At the r2SCAN level, YCu4Ga8 (C2/m) shows a cell parameter a of 10.16 Å, a lattice parameter b of 8.720 Å and a lattice parameter c of 5.216 Å.
At the PBEsol level, Hf3ZrP4 (P3m1) shows a DOS near E_F (about ±0.4 eV) of 0.264 states/eV per atom.
At the HSE06 level, the (010) surface of LaAu3Ge (Cm) (9.7 Å film) shows a work function of 3.97 eV.
At the r2SCAN+rVV10 level, a neutral missing nickel atom (next to 2 Mo and 10 Ni) in MoNi8 (I4/mmm) (supercell size: 27 atoms, chemical potential limit: Mo-rich) (remark: doubtful: it includes the strain energy of another functional's geometry) shows a formation energy of 1.72 eV.
According to PET-OMAD-S (machine-learned potential), LaIrGe (P6_3/mmc) has a mean atomic volume of 21.9 Å3/atom.
According to vdW-DF2, Co2Ni3Cu2Al7 (Amm2) has a DOS near E_F (about ±0.4 eV) of 0.386 states/eV per atom.
According to r2SCAN, a neutral Pd-on-Al antisite (4-fold site) in La2Pd4InAl3 (C222) (30-atom cell) has a DOS near E_F (about ±0.4 eV) of 0.622 states/eV per atom.
At the PBEsol level, a neutral missing carbon atom (next to 1 Nb, 3 Ta and 2 V) in VTa2NbC4 (I-4m2) (32-atom simulation cell, with respect to the elemental phases) shows a formation energy of 0.13 eV.